Computed values

* monoclinic ZrO₂, calcium-on-zirconium substitution paired with a fluorine-on-oxygen substitution, charge 0, spin 1/2, on the O site with 3 Zr at a mean 2.09 Å, about C1 symmetry, nucleus: Zr with 7 O at 2.04 to 2.35 Å, 2.06 Å from the atom with the most spin: DD-PBE0 on HSE06 geometries (remark: this charge is never the stable one; the isotropic part is numerically unsure by about 3 MHz; the isotropic part lacks core polarization) isotropic ⁹¹Zr hyperfine coupling a 15.6 MHz
* HfZrO₄ (Pc), silver-on-hafnium substitution, polar orthorhombic phase, Hf and Zr in alternate (001) planes, charge 0, spin 1/2, about C1 symmetry, nucleus: Zr with 7 O at 2.02 to 2.27 Å, 2.1 Å from the atom with the most spin: DD-PBE0 on HSE06 geometries (remark: hardly checked against measurements for such a metal; the isotropic part is numerically unsure by about 3 MHz; the isotropic part lacks core polarization) isotropic ⁹¹Zr hyperfine coupling a 11.8 MHz